First-principles data

Calculations on the gas-phase ion-pair formation e⁻ + Si(NHtBu)2 → Si(NHtBu)⁻ + NHtBu⁺ (rearranged) + e⁻ with ωB97M-V//ωB97X-D3(BJ) (remark: not checked against measurements; a ground state's spin is unsure) yield a reaction threshold energy from thermochemistry at 0 K of 8.96 eV.